compound; space group; case; functional; remark; low-frequency dielectric constant
K4IClBr2; I-4, no. 82; -; r²SCAN; -; 3
MgSnBr6; R-3; +1.5% biaxial strain in the (0001) plane; r2SCAN+D3(BJ); -; 11
Be2Zn2TeSe3; Pm; -1% biaxial strain in the (100) plane; PBEsol; -; 9
Al2Ga2GeO8; C2/m; -; PBEsol; -; 10
RbNaPtC2; P3m1, no. 156; -; PBEsol; doubtful; 23
LiGaSe2; I-42d; -; PBEsol; -; 9
RbCdYBr5Cl; P1, no. 1; -; PBEsol; -; 7
InAl3N4; R3m, no. 160; -; PBEsol; doubtful; 10
CsKBrI; R3m, no. 160; -; PBEsol; -; 6
KInC2O6; R-3, no. 148; under biaxial strain of -0.8% in the (0001) plane; r²SCAN; -; 7
MgZn3SSe3; Pmm2, no. 25; -; PBEsol; -; 9
InGa3P4; P3m1, no. 156; under biaxial strain of -1.2% in the (10-10) plane; PBEsol; doubtful; 13